Simulation summary

* lanthanum lutetium oxide [Pnma, no. 62], holes: r2SCAN + SOC Seebeck coefficient S at T = 900 K and doping concentration 1e+18 cm⁻³ 848 μV K⁻¹, Seebeck coefficient S at T = 900 K and doping concentration 1e+19 cm⁻³ 649 μV K⁻¹, Seebeck coefficient S at T = 900 K and doping concentration 1e+20 cm⁻³ 451 μV K⁻¹, Seebeck coefficient S at T = 900 K and doping concentration 1e+21 cm⁻³ 255 μV K⁻¹
* ilmenite-type MnNiO3 [R-3, no. 148]: HSE06 electronic part of the relative permittivity (ε_el) 6.46, optical refractive index 2.54, Δn 0.152, reflectivity below the band gap 0.190, α_e 7.30 Å³ per formula unit